Calculated properties

- Y2Rh3GaGe4 (P-4m2), neutral Rh vacancy (4-fold site), 30-atom cell, from the pure elements: MACE-MPA-0 (machine-learned potential) defect formation energy 1.27 eV
- intermetallic SrMg₅Bi₄ (P-3m1, trigonal), neutral point defect Mg_{Sr}, 40-atom cell, μ_i = μ_i(pure element): r2SCAN+D3(BJ) (remark: doubtful: it includes the strain energy of another functional's geometry) defect formation energy 2.59 eV